Computed values

Calculations on the reaction [C2F3O2]* + HfCl4 → Cl* + [C2F3O2]HfCl3* at a full inhibitor layer of CF3COOH (bound by CF3COOH → C2O2F3* + ½ H2; 6.3 per nm²), less one molecule per cell, on bare Ru(0001) (1.57 nm² cell, gas at 10 Pa) with transition-state theory on optB88-vdW//r2SCAN+rVV10 (remark: not checked against measurements; from a constrained structure, not a true saddle; the top may be a constrained point on the way into the layer; with estimated vibrations) yield a common logarithm of the forward reaction rate coefficient (per second, from the adsorbed state) at 250 °C of 1.3.

With ωB97M-V/SMD//B3LYP-D4, we obtain for the third intermediate in the aqueous cleavage of the Si-O bond of Si(NH2)3-OSiH3 (a cluster model of silicon oxynitride) by water (helped by H3PO4) (3 further explicit waters, etchant at 1 mol/L, associative path; at this point: adduct) a Wiberg bond order (WBO) of the silicon–oxygen bond to the leaving group of 0.70, an IAO net charge q(Si) of the central atom of 1.80 e and a leaving O atom charge (IAO) of -1.01 e.

With RPBE on rescaled rev-vdW-DF2 geometries, we obtain for substitutional Ga at a site 1.8 Å below the Cu(100) surface (remark: the same calculation in rev-vdW-DF2 missed its lab check on pure metals) a formation energy of substitutional Ga at the Cu site relative to GaH3(g) − 3/2 H2(g) and Cu(s) of -1.43 eV and a segregation energy E_seg with respect to the same type of site at a depth of 5.4 Å (negative if this site is favoured) of 0.09 eV.

Calculations on an unsupported 8-cation-layer Hf0.5Zr0.5O2 (110) slab cleaved from the monoclinic P21/c phase (Hf and Zr in alternate planes, at -1.5% biaxial strain, bare) with r2SCAN+rVV10 (remark: not checked against measurements) yield a cation layer 1–2 spacing (numbering from the higher-E_vac side) of 1.304 angstrom, a cation layer 2–3 spacing (numbering from the higher-E_vac side) of 2.261 angstrom, a cation layer 3–4 spacing (numbering from the higher-E_vac side) of 1.472 angstrom, a cation layer 4–5 spacing (numbering from the higher-E_vac side) of 2.167 angstrom, a cation layer 5–6 spacing (numbering from the higher-E_vac side) of 1.469 angstrom and a cation layer 6–7 spacing (numbering from the higher-E_vac side) of 2.257 angstrom.

Calculations on an O vacancy near the interface of SiO2 on the polar faces of Al0.25Ga0.75N (1.0 Å into the amorphous SiO2 from interface 1, the metal face, (0001), of Al0.25Ga0.75N against SiO2, total charge +1, reaction: H in the O vacancy → the vacancy + H on a nearby anion) with r2SCAN + harmonic transition-state theory (remark: one path at one site in one model; only H's modes are counted; no tunnelling; not checked against measurements) yield a hydrogen/deuterium rate ratio of the forward reaction at 125 °C of 2.0 and a hydrogen/deuterium rate ratio of the forward reaction at 400 °C of 1.6.

Calculations on the isolated neutral Kr–Hf diatomic system (lowest electronic state found, spin-unrestricted) with scalar-relativistic LDA (remark: unlike r2SCAN's) yield a net number of unpaired electrons at 1.1 Å of 0.00, a net number of unpaired electrons at 1.2 Å of 2, a net number of unpaired electrons at 1.3 Å of 2, a net number of unpaired electrons at 1.4 Å of 2, a net number of unpaired electrons at 1.5 Å of 2 and a net number of unpaired electrons at 1.6 Å of 2.

With PBE0-D3(BJ)//ωB97X-D3(BJ), we obtain for the gas-phase dissociation Ti(NMe2)(OH)3 → Ti(OH)3 + NMe2 (remark: not checked against measurements) a bond cleavage energy at 0 K of 2.92 eV.

Calculations on Cu on Hf's site in HfO2 (space group Pca21) with G0W0 from r2SCAN + r2SCAN relaxation energies (remark: less sure for a partly filled d or f shell; the host's gap may be too narrow; not converged with the cell's size; not checked against measurements) yield an ε(2-/3-) − E_v of 4.40 eV.

Calculations on the etch step (*N)2SiF2 + H(g) → (*N)SiHF2 + *N• (H• breaking the Si-N back bond, from the Si side; once the site has reacted with 1 HF; the site also has a dative bond to *NH2) on β-Si3N4(0001) with 6.0 NH2 and 6.0 NH per nm² (1.50 nm² cell) with r2SCAN+rVV10 (remark: not checked against measurements; other bonds change too) yield a reaction energy relative to the separated reactants, at the most favorable site found of 0.12 eV.

Calculations on substitutional N at the O site in amorphous InGaZnO4 quenched at 3 K/ps (at an O site originally bonded to Zn at 1.98 Å, In at 2.15 Å, In at 2.17 Å, In at 2.19 Å) with HISS (remark: a learned potential made the glass; not checked against measurements, and a related check on crystals missed; one site in one model) yield a reaction energy for filling the oxygen vacancy with ½N2 (charge state 0 → -1, Fermi level at the CBM, negative if favorable) of -0.37 eV and a reaction energy for filling the oxygen vacancy with ½N2 (charge state +2 → -1, Fermi level at the CBM, negative if favorable) of -0.44 eV.

Calculations on BaPtAs2 (space group Cmcm) (r2SCAN structure, axes c < a < b) with LAK + Boltzmann transport with a constant mean free path (remark: not checked against measurements) yield a transverse orbital magnetoresistance Δρ/ρ at Bλ = 100 T nm (averaged over three axes) of 2.5 %, a transverse orbital magnetoresistance Δρ/ρ at Bλ = 1000 T nm (averaged over three axes) of 63 %, an orbital magnetoresistance with field parallel to current (average of three axes, B times mean free path = 100 T nm) of 1.4 % and an orbital magnetoresistance with field parallel to current (average of three axes, B times mean free path = 1000 T nm) of 26 %.

Calculations on SiH2(NHtBu)2 adsorbed on α-quartz SiO2(0001) with 9.7 geminal silanols per nm² (coverage 0.70 per nm², intact) with r2SCAN+rVV10 yield a min. d(H···N), H-bond with surface O-H as the donor of 1.59 angstrom, a largest Si-N bond length change, adsorbed minus free molecule of 0.035 angstrom, a largest C-N bond length change, adsorbed minus free molecule of 0.030 angstrom and a largest N-H bond length change, adsorbed minus free molecule of 0.010 angstrom.

With LAK on r2SCAN geometries, we obtain for a Zn atom (bonded to 4 O; 2.78 Å from the defect) (the higher in coupling of 2 such) at interstitial H (charge +1; as a hydroxyl; nearest metals Zn at 2.5 Å, In at 2.5 Å, Zn at 2.8 Å, In at 2.8 Å and Zn at 2.8 Å) in amorphous multicomponent oxide with In, Ga and Zn cations in a mole ratio of 1:3:6 (remark: such values missed their lab check; a learned potential made the glass) a C_Q (e²qQ/h) of ⁶⁷Zn of 39.3 MHz.

With optB88-vdW//rev-vdW-DF2, we obtain for SiCl2F on the Si-terminated (111) surface of NiSi2 (remark: the same calculation in rev-vdW-DF2 missed its lab check) a formation energy relative to HF(g), SiH4(g), HCl(g) and H2(g) of -3.83 eV.

With HISS, we obtain for an interstitial Mn atom in Si (silicon) (net spin 4 μB at charge +1 and 3 μB at charge 0) (remark: this method missed its lab check) an ε(+/0) − E_v of 1.35 eV and an E_c − ε(+/0) of 0.07 eV. As measured, Si (Fd-3m) has a defect level above the valence band of 0.75 eV (for Mn, donor (0/+), interstitial) and a defect level below the conduction band of 0.43 eV (for Mn, donor, interstitial Mn).

Calculations on N diffusing outward at the Rh(111) surface (1.8 N atoms/nm², from its most stable site 2.15 to 4.3 Å deep to that up to 2.15 Å deep) with r2SCAN+rVV10 + harmonic transition-state theory on rescaled rev-vdW-DF2 geometries and vibrations (remark: the slab may have a lower magnetic state) yield a log10 k (k in s⁻¹) at 200 °C of -6.7, a log10 k (k in s⁻¹) at 300 °C of -3.3 and a log10 k (k in s⁻¹) at 400 °C of -0.9.

With BEEF-vdW on rescaled rev-vdW-DF2 geometries, we obtain for substitutional Mg at the Si site 2.5 Å below the Ni/Si-terminated NiSi(111) surface (axes b < a < c) (remark: the same calculation in rev-vdW-DF2 missed its lab check on pure metals) a substitutional formation energy E_form (Mg supplied by solid magnesium, Si removed to solid silicon) of 0.60 eV and a segregation energy E_seg with respect to the same type of site at a depth of 4.9 Å (negative if this site is favoured) of 0.04 eV.

Calculations on a Cl atom (in Cl3W; bonded to W, and to Ru of the surface) of reacted WCl5 (split into Cl3W (on Al and Ru) and 2 × Cl (on Al and Ru)) on bare RuAl(110) surface (coverage 1.00 per nm²) with r2SCAN on r2SCAN+rVV10 geometries (remark: other products may be lower) yield a Bader atomic charge q(Cl) in the electronic ground state of -0.50 e, a Cl Bader charge (core-hole state, incl. hole charge) of -0.02 e and an adsorbate Bader electron gain in the core-hole state (overstates charge transfer) of 0.74.

With HSE06-D3(BJ)//r2SCAN+rVV10 with a CCSD(T) cluster correction, we obtain for the etch step (*Ge)2(*GeH)Si(OH) + HF(g) + HF(g) → (*Ge)2(*GeH)SiF + HF(g) + H2O(g) (HF replacing OH, with a second HF as the proton's relay) on (100) surface of Si0.5Ge0.5 whose dimers each carry OH on silicon and H on germanium, on alternate sides of the row (at the Si that starts bonded to O at 1.66, Ge at 2.39, Ge at 2.39 and Ge at 2.46 Å, whose 1.66 Å bond breaks, 1.22 nm² cell) (remark: not checked against measurements; one random arrangement of the alloy) an energy of co-adsorption of both molecules prior to reaction (exothermic negative) of -1.00 eV, an energy of the separated products relative to the separated reactants of -0.35 eV, a ΔE (separated reactants → adsorbed products) of -1.15 eV and a product desorption energy (total for both gas molecules) of 0.81 eV.

Calculations on H2O2 over fluorinated β-Ga2O3(010) bearing F at 2.9 nm⁻² in terminal and 8.7 nm⁻² in bridging sites (coverage 0.73 per nm², intact) with r2SCAN+rVV10 (remark: the surface is metastable, as it has a lower form; a bond of the surface opens) yield a net atoms-in-molecules (Bader) charge on the adsorbate of 0.08 e and a change in vacuum level on adsorption of -0.14 eV.

With rev-vdW-DF2, we obtain for the reaction Mo(CH2CHCH2)Cp(CO)* → Mo(CH2CHCH2)(Cp)* + CO* on Mo(110) (remark: this method missed its lab check) an activation energy (E_a) relative to the adsorbed reactant state of 0.78 eV.

Calculations on HfBr4 adsorbed on W(110), with half a layer of O in threefold hollows (2×1) (coverage 0.88 per nm², intact) with rev-vdW-DF2 (remark: not checked against measurements; partly dissociated, with a bond stretched by over 18%) yield an electronic adsorption energy ΔE_ads, exothermic negative of -2.33 eV.

Calculations on the gas-phase conversion of ScCl3 to Sc(HCOO)Cl2 via protonolysis by HCOOH with release of HCl with CCSD(T)//ωB97X-D3(BJ) (remark: the same calculation in ωB97M-V missed its lab check on activation energies; the saddle lies below the separated products; its basis overbinds saddles with such heavy atoms, so the barrier is probably too low) yield a 298 K activation enthalpy for the singlet channel measured from the separated-reactant asymptote of -76.2 kJ/mol.

Calculations on a single H atom inserted into amorphous Pd78Cu6Si16 (mean over cells, no tunneling) with r2SCAN + harmonic transition-state theory (remark: this method missed its lab check on diffusion barriers; for H in metallic glasses such barriers are mostly above the measured ones; leaves out a cell whose lowest site has an imaginary mode; a learned potential made the glass; may be off by several orders of magnitude) yield a log10 of the diffusion coefficient in m²/s at 25 °C of -13.0, a log10 of the diffusion coefficient in m²/s at 100 °C of -11.7 and a log10 of the diffusion coefficient in m²/s at 400 °C of -9.5.